DFT results

amorphous indium-zinc oxide (5:1 In:Zn), In atom (bonded to 5 O and 1 H; to 5 O without the defect; 2.00 Å from the defect) at an O vacancy with one H 4.1 Å away (charge +1; as H on metal; the missing O was bonded to 4 In; the metals nearest to the vacant site are In at 2.2 Å, In at 2.3 Å, In at 2.5 Å, In at 2.7 Å and Zn at 2.9 Å) by DFT-r2SCAN (remark: such values missed their lab check, which had only other elements; a learned potential made the glass) => C_Q (e²qQ/h) of ¹¹⁵In -61 MHz, quadrupole asymmetry parameter η 0.88
the reaction N2O* → N2* + O* on Ir(111) precovered with 3.1 acac per nm², 1.61 nm² cell, acac: acetylacetonate by RPBE//rev-vdW-DF2 (remark: not checked against measurements; an adsorbed state may be short-lived; the layer rearranges into a lower form than its reference; the layer has a lower arrangement that the search missed; the search may have missed a lower arrangement of the layer) => reaction energy relative to isolated adsorbed species, without coadsorbate interactions -1.58 eV